Computed values

Ba5Bi2O2 in P4/mmm | SCAN | calculated E_g (direct) 0.377 eV
intermetallic Cu₃AuIn₅Sn₃ in Cm | HSE06 | calculated electronic band gap 0.00 eV
Ca₃VN₃ (calcium vanadium nitride) in Cmcm | PBEsol | formation energy from the elements -1.18 eV per atom
zinc-blende CdS | r2SCAN | electron band mass 0.15 m_e [measured: CdS (P63mc): electron mass = 0.2 m_e (at Γ)]